DFT results

- InGaZnO4 in the amorphous phase, O atom (bonded to 1 In and 2 Ga; 2.30 Å from the defect) at an O vacancy holding two H (charge 0; as two H on metals; the missing O was bonded to 3 In and 1 Ga; nearest metals Ga at 1.7 Å, In at 2.1 Å, In at 2.3 Å, In at 2.6 Å and Zn at 3.4 Å): HSE06 on r2SCAN geometries (remark: such values missed their lab check; a learned potential made the glass) ¹⁷O quadrupolar coupling constant C_Q 6.49 MHz